{"compound": "amorphous Al2O3 film between (110)-oriented molybdenum electrodes", "system": "model's only Al atom bonded to four Mo and two O in the amorphous Al2O3 in a stack", "method": "PBEsol on r²SCAN geometries", "remark": "atoms' shifts narrowly missed their lab check; one small model of the interface; the stack has a lower, rebuilt form; the shift's zero is unsure by a few tenths of an eV; the frozen core made Al's shifts 12% off in test molecules", "initial-state Al 2p binding-energy shift (relative to the mean line 3 to 5.5 Å from the metal in the amorphous Al2O3) [eV]": 0.01}